triclinic RhCoNi2Pt2 [P1, No. 1], at the lattice parameters of RhCoNi2Ag2 by HSE → net magnetic moment μ 0.97 μB/atom